PBE+D3(BJ) run on Al7Te10 (R32), neutral Al vacancy (site 1 of 3), 34-atom cell, Te-rich (remark: doubtful: it includes the strain energy of another functional's geometry) finished: E_form = 1.17 eV
DFT-PBE run on In2Sc5YN8 (R3m), neutral Cu interstitial, 48-atom cell, from the pure elements finished: E_form = 4.40 eV